First-principles data

Compound & Space group & System & Theory & Remark & Result \\
\hline
the reaction Ru(dmbd)(CO)3* → Ru(CO)3* + dmbd* on Ru(10-15) & - & dmbd: 2,3-dimethylbutadiene & r2SCAN+rVV10//rev-vdW-DF2 & the same calculation in rev-vdW-DF2 missed its lab check; it probably has a faster way to split; DFT didn't follow the whole path & activation energy from the adsorbed reactant 0.55 eV; transition-state level on the energy profile, with the gas-phase reactant as zero -5.05 eV \\
hydroxylated α-Al2O3(0001), with 15.3 bridging OH per nm² & - & reaction W(CO)6 → W(CO)5* + CO (neutral ligand's displacement), 1.37 nm² cell & transition-state theory on ωB97M-V//r2SCAN+rVV10 & not checked against measurements; a lower path may exist & base-10 logarithm of the per-site rate (s⁻¹, per free site) of barrier crossing from the gas at 1 Torr and 100 °C -14.1; base-10 logarithm of the per-site rate (s⁻¹, per free site) of barrier crossing from the gas at 1 Torr and 200 °C -10.9; base-10 logarithm of the per-site rate (s⁻¹, per free site) of barrier crossing from the gas at 1 Torr and 300 °C -8.7; base-10 logarithm of the per-site rate (s⁻¹, per free site) of barrier crossing from the gas at 1 Torr and 400 °C -7.2; log10(k/s⁻¹) from the adsorbed state at 100 °C -7.6; log10(k/s⁻¹) from the adsorbed state at 200 °C -3.2 \\
first intermediate of In-O bond rupture in InCl$_2$(H$_2$O)-OIn(OH)$_2$(H$_2$O) (cluster representation of In$_2$O$_3$) by H$_2$O$_2$ with an intact O-O bond, in water & - & 3 further explicit waters, etchant at 1 mol/L, a path on which the metal first binds the new group; at this point: with the bond whole and a new group other than water on the metal & B3LYP-D4/C-PCM & - & internuclear distance of the scissile In–O bond to the leaving group 2.165 angstrom \\
MgZnSe2 & P-4m2 & Sc on Mg's site, an ordered alloy, in the growth that favours it most, with chemical potentials relative to the elements of -2.46 eV for Sc and -1.29 eV for Mg & r2SCAN+rVV10 with HSE06 band edges & not checked against measurements & formation energy at the VBM for charge state +1 -1.03 eV; formation energy at the VBM for charge state -1 4.89 eV; formation energy with the Fermi level at midgap 0.44 eV \\
N/Rh(111) (single adatom) & - & - & DFT (PBEsol) & - & distance to the closest Rh atom at the transition state for the easiest surface hop 1.81 angstrom; height above the topmost atom of the clean surface at the saddle point of the lowest-barrier hop 1.26 angstrom; atoms-in-molecules (AIM) charge at the saddle point of the minimum-barrier hop -0.62 e; abs(μ$_{spin}$) on the adatom (Hirshfeld, easiest-hop saddle) 0.00 μ_B \\
a shorted capacitor of tetragonal (P4mm) PbTiO3 (001) between SrO-ended SrRuO3(001) electrodes & - & 17 cation planes thick, ending in TiO2, cubic perovskite SrRuO3 strained to fit the film, abrupt single-domain model, with Nb in place of all the outermost cations at its top interface, polarized away from the top interface, at the interface that the polarization points away from & r2SCAN+rVV10 & not checked against measurements & Nb(film)–Sr(electrode) contacts per unit interface area 26.6 per nm²; closest Nb(film)···Sr(electrode) contact 3.51 angstrom; mean interfacial bond length between film Nb and electrode Sr 3.51 angstrom \\
w-aluminium nitride & - & point defect $\mathrm{Ir_{Al}}$, charge -1, spin 3/2, about C3v symmetry, nucleus: N with 3 Al at 1.84 Å and 1 Ir at 2.10 Å, 2.1 Å from the atom with the most spin & DD-PBE0 on HSE06 geometries & - & isotropic hyperfine parameter A$_{iso}$ of ¹⁴N 2.85 MHz; ¹⁴N anisotropic hyperfine constant b (A∥ = a + 2b) 0.67 MHz; e²Qq/h (¹⁴N) 1.69 MHz; Voronoi spin population of the atom 0.147 electrons \\
free-standing (101) slab of polar orthorhombic (Pca21) HfO$_2$ with 8 cation layers & - & polar axis c, with 3 HCl taken up on each face per 36 Å² cell & r2SCAN on r2SCAN+rVV10 geometries & not checked against measurements; includes the effect of the field from its faces' net charge; the bare film is only metastable; it may have no barrier to the lower form; only metastable & [E(slab + n HCl) − E(bare slab) − n E(HCl)]/n -1.450 eV \\
cubic strontium difluoride (SrF$_2$) & Fm$\bar{3}$m & fluorite-type structure, in shear on (001) along [100], other stresses relaxed & r2SCAN meta-GGA & - & shear stress (true) at 21% applied shear strain 6.80 GPa; shear stress (true) at 24.5% applied shear strain 7.80 GPa \\
NaCl-type GaN with 16.7% Li and 16.7% Nb substitution on the cation sublattice & - & stress-free, one quasi-random Ga32Li8Nb8N48 cell & r2SCAN meta-GGA & the same calculation in HSE06 missed its lab check & computed electronic band gap (counting any defect levels) 1.58 eV \\
unpassivated (110) face of rutile-structured TiO$_2$ & - & ordered monolayer of the phosphonic acid C11H25O3P (R-PO(OH)2 → RPO3H* + H*, R = undecyl, H* on a surface anion), 5.23 molecules per nm², 2 per cell & BEEF-vdW on rev-vdW-DF2 geometries & this kind of calculation missed its lab check; sensitive to the slab's thickness; such changes were mostly too negative; not every molecule is bonded to the surface; protons moved, so the layer isn't quite the equation's product & work function change upon coating (vacuum level shift, no band bending) -1.49 eV \\
P-substituted InGaZnO$_4$ (R3m, 11.1% of the Zn sublattice, 1.4×10²¹ cm⁻³) & - & crystal with Ga and Zn in separate layers, periodic array of neutral dopants, at the undoped r2SCAN lattice, site symmetry m, no spin-orbit coupling & HSE06 on r2SCAN geometries & not checked against measurements & computed intrinsic band gap of the host material 2.995 eV \\
amorphous gallium zinc oxide with an atomic Ga:Zn ratio of 1:1 & - & O atom (bonded to 1 Ga and 2 Zn; 3.65 Å from the defect) at interstitial H (charge +1; as a hydroxyl; nearest metals Zn at 2.3 Å, Zn at 2.3 Å, Ga at 2.4 Å, Zn at 2.5 Å and Ga at 3.0 Å) & r2SCAN meta-GGA & not checked against measurements; a learned potential made the glass; without the cell's charged background, about 0.2 eV higher per unit of positive charge; with the core hole its sign may differ & O 1s binding energy shift without final-state effects, relative to the O average in the defect-free film -0.12 eV; initial-state contribution to the O 1s binding energy shift, referenced to the same atom with no defect present 0.15 eV \\
Si$_{52}$N$_{56}$H$_{16}$ supercell representing Si-rich amorphous SiN:H with 13 at% H & - & reaction Si-H + HCl → Si-Cl + H2 of one molecule with one Si-H bond, at one 1.48 Å bond picked for a low transition state, with the attacked Si bonded to 1 H and 3 N, and the leaving H to 1 Si & PBE0-D3(BJ) on r2SCAN+rVV10 geometries & the same calculation in r2SCAN+rVV10 missed its lab check on reaction energies; the glass is a bond-switching model & overall reaction energy from the separated molecule and glass to the reacted glass and gaseous by-product (negative if exothermic) -0.81 eV \\
orthorhombic titanium disilicide (TiSi$_2$) & Cmcm & point defect $\mathrm{Au_{i}}$ & RPBE on r2SCAN geometries & not checked against measurements & Au defect formation energy (reference: elemental bulk Au) 3.75 eV \\
CH$_3$CHCH$_2$* scission to CH$_2$CHCH$_2$* + H* on Si-terminated IrSi (011) (axis convention b < a < c) precovered by 15.3 Si nm⁻² & - & 1.57 nm² cell & r2SCAN+rVV10//rev-vdW-DF2 & the same calculation in rev-vdW-DF2 missed its lab check on clean surfaces' barriers; the surface itself rearranges; an adsorbed state may be short-lived; the barrier may be too high, as the path starts above the reactants' lowest state; the layer is metastable & reverse barrier height, E$_b$,rev, from products at infinite separation on the surface 1.90 eV \\